Calculations on cubic V3Si (+0.8% uniaxial deformation along [111]) with PBEsol yield a N(E) within ~0.2 eV of EF of 1.530 states/eV per atom, an E(ε) − E(0) of 0.219 meV/atom and a tension-positive uniaxial stress of 1.174 GPa.

With r²SCAN, we obtain for Mg3ZnO4 (Pmm2) (at 8 GPa) a volume per atom of 11 Å³/atom.

When unstrained Sb2S3 (antimonite, Pnma) is measured, the band gap is 1.7 eV. With PBEsol0, we obtain for stibnite Sb2S3 (+1% uniaxial deformation along [001]) a calculated E_gap of 2.6 eV.

With HSE06, we obtain for CdInBiSe (R3m, no. 160) a N(E) within ~0.2 eV of EF of 0.035 states/eV per atom.